Task: estimate the DFT (PBEsol) result for Au2 Ta1 Ti5 (No. 115).
Answer: E_form -0.4 eV per atom

Q: What does DFT (PBEsol) give for Ag2 S1 Si1 Te3 Zn1 (No. 8)?
A: The E_form is -0.2 eV per atom.

Q: What does hybrid DFT (HSE06) give for Ag1 In1 Mn1 Zn1 (No. 99)?
A: The E_form is 0.0 eV per atom.

Task: estimate the TM result for K1 Rh1 Se2 (No. 166).
Answer: E_form -0.7 eV per atom

Task: estimate the MACE-MPA-0 (machine-learned potential) result for As1 Au1 Mg2 (No. 225).
Answer: E_form -0.4 eV per atom

Q: What does DFT (r2SCAN) give for Be1 Mg3 N2 O1 (No. 123)?
A: The E_form is -1.5 eV per atom.

Q: What does hybrid DFT (HSE06) give for Ca3 Mg1 O4 (No. 65) (remark: doubtful: it includes the strain energy of another functional's geometry)?
A: The E_form is -2.9 eV per atom.

Q: What does rVV10 give for Ag1 Ga1 P2 S6 (No. 5)?
A: The E_form is -0.4 eV per atom.